Crystal  Symmetry  Method  Formation energy [eV/atom]
hexagonal LaNiPt3B  No. 191  r2SCAN meta-GGA  -0.76
orthorhombic Y3Ni4As4  No. 71  r2SCAN meta-GGA  -1.03